{"compound": "amorphous SiO2 with 4.1 OH per nm²", "system": "C atom (in a molecule with no bond to the surface; bonded to N and 2 C; C-N 1.36 Å, C-C 1.39 to 1.41 Å) of intact adsorbed benzotriazole, coverage 0.69 per nm²", "method": "r²SCAN on r²SCAN+rVV10 geometries", "remark": "one small patch, and a learned potential made the glass; the surface is metastable, as it has a lower form", "ground-state Bader charge of C [e]": 0.41, "Bader atomic charge q(C) in the core-hole final state, hole charge counted [e]": -0.79, "ΔN_Bader of the adsorbate (core-hole state minus ground state, overestimates charge transfer)": 0.10}
{"compound": "bare Ru(0001)", "system": "C atom (in C4H10NSi; bonded to 2 H and C, and to 2 Ru of the surface) of reacted SiH3(NEt2) (split into C4H10NSi (on Ru) and 3 × H (on Ru)), coverage 0.99 per nm²", "method": "r²SCAN on r²SCAN+rVV10 geometries", "remark": "other products may be lower", "ground-state Bader charge of C [e]": -0.28, "Bader atomic charge q(C) in the core-hole final state, hole charge counted [e]": -1.04, "ΔN_Bader of the adsorbate (core-hole state minus ground state, overestimates charge transfer)": 0.78}
{"compound": "a-HfO2 (6.7 OH/nm²)", "system": "C atom (bonded to H, O and C, and to O of the surface) of intact adsorbed MeCHO, surface coverage 0.84 nm⁻²", "method": "r²SCAN on r²SCAN+rVV10 geometries", "remark": "one small patch, and a learned potential made the glass; a bond of the surface opens", "ground-state Bader charge of C [e]": 0.99, "Bader atomic charge q(C) in the core-hole final state, hole charge counted [e]": -0.09, "ΔN_Bader of the adsorbate (core-hole state minus ground state, overestimates charge transfer)": 0.63}
{"compound": "Mo(110) surface with a 1/2 ML (2×1) oxygen overlayer in threefold sites", "system": "C atom (in C4H10AlO; bonded to 3 H and Al) of reacted AlMe2(OiPr) (split into C4H10AlO (on Mo and O) and CH3 (on Mo)), surface coverage 0.89 nm⁻²", "method": "r²SCAN on r²SCAN+rVV10 geometries", "remark": "other products may be lower", "ground-state Bader charge of C [e]": -0.77}
{"compound": "2×1-reconstructed Si(100) slab with both atoms of every dimer singly H-terminated", "system": "C atom (in C10H24MoN3; bonded to 3 H and N; one of 2 alike) of the adsorbed product of the step Si-H* + Mo(NtBu)2(NMe2)2 → Si-Mo(NtBu)2(NMe2)* + HNMe2, surface coverage 0.85 nm⁻²", "method": "r²SCAN on r²SCAN+rVV10 geometries", "remark": "the product may have lower forms", "ground-state Bader charge of C [e]": 0.34, "Bader atomic charge q(C) in the core-hole final state, hole charge counted [e]": -0.75, "ΔN_Bader of the adsorbate (core-hole state minus ground state, overestimates charge transfer)": 0.21}
{"compound": "bare α-Al2O3(0001)", "system": "C atom (bonded to 3 H and C; C-C 1.47 Å) of intact adsorbed acetylacetone (enol), coverage 0.73 per nm²", "method": "r²SCAN on r²SCAN+rVV10 geometries", "remark": "at best metastable, as a reacted form is lower", "ground-state Bader charge of C [e]": 0.03, "Bader atomic charge q(C) in the core-hole final state, hole charge counted [e]": -1.14, "ΔN_Bader of the adsorbate (core-hole state minus ground state, overestimates charge transfer)": 0.12}